monoclinic GeTi$_2$O$_6$ in C2, monoclinic
functional: DFT (PBE)
bulk modulus B: 10 GPa

Au3Cu in Pm-3m, +2% uniaxial strain along [001], other dimensions held
functional: WC
average Fermi velocity: 8.307 10⁵ m/s